non-crystalline Al₂O₃ with an areal fluorine density of 7.2 atoms nm⁻², reaction HfCl4 → HfCl3* + Cl*, 1.11 nm² supercell, gas pressure 10 Pa by transition-state theory on r2SCAN+rVV10 (remark: this method missed its lab check on sticking probabilities; an unconfirmed saddle; includes a rearrangement of the surface; one patch of a glass that a learned potential made; the product can fall back, so it assumes a further step that takes 1 s; the slab has a lower form; with estimated vibrations) => log10 of the net rate per site in s⁻¹, ignoring competing reactions (150 °C) 3.7, log10 of the net rate per site in s⁻¹, ignoring competing reactions (250 °C) 2.9, log10 of the net rate per site in s⁻¹, ignoring competing reactions (350 °C) 0.7, log10 of the net rate per site in s⁻¹, ignoring competing reactions (450 °C) -1.4
β-Si₃N₄(0001) with mixed OH/NH termination (6.0 and 6.0 groups per nm², respectively), reaction O-H* + RuCpEt(CO)2 → O-RuEt(CO)2* + CpH (RuCpEt(CO)2 = dicarbonyl(cyclopentadienyl)(ethyl)ruthenium), 1.50 nm² supercell, gas pressure 10 Pa by transition-state theory on HSE06-D3(BJ)//r2SCAN+rVV10 (remark: r2SCAN+rVV10 missed its lab check on sticking probabilities; the slab has a lower form; with estimated vibrations) => log10 of the net rate per site in s⁻¹, ignoring competing reactions (150 °C) -12.9, log10 of the net rate per site in s⁻¹, ignoring competing reactions (250 °C) -10.5, log10 of the net rate per site in s⁻¹, ignoring competing reactions (350 °C) -8.9, log10 of the net rate per site in s⁻¹, ignoring competing reactions (450 °C) -7.8
Ru(0001) (clean surface), reaction [C5H6O2]H* + Ru(EtCp)2 → [C5H6O2]Ru(EtCp)* + EtCpH (Ru(EtCp)2 = bis(ethylcyclopentadienyl)ruthenium) at a full inhibitor layer of acetylacetone (enol) (bound by Hacac → C5H7O2* + ½ H2; 2.5 per nm²), 1.57 nm² supercell, gas pressure 10 Pa by transition-state theory on r2SCAN+rVV10 (remark: not checked against measurements; the product can fall back, so it assumes a further step that takes 1 s; with estimated vibrations) => log10 of the net rate per site in s⁻¹, ignoring competing reactions (150 °C) -22.6, log10 of the net rate per site in s⁻¹, ignoring competing reactions (250 °C) -20.9, log10 of the net rate per site in s⁻¹, ignoring competing reactions (350 °C) -17.9
bare W(110), reaction Mo(CO)6 → Mo(CO)5* + CO* at a full inhibitor layer of 1,2,4-triazole (bound by triazole → C2H3N3*; 2.7 per nm²), 1.48 nm² cell, gas at 10 Pa by transition-state theory on r2SCAN+rVV10 (remark: not checked against measurements; an unconfirmed saddle; the product can fall back, so it assumes a further step that takes 1 s; with estimated vibrations) => log10 of the net rate per site in s⁻¹, ignoring competing reactions (150 °C) 4.2, log10 of the net rate per site in s⁻¹, ignoring competing reactions (250 °C) 1.4, log10 of the net rate per site in s⁻¹, ignoring competing reactions (350 °C) -1.3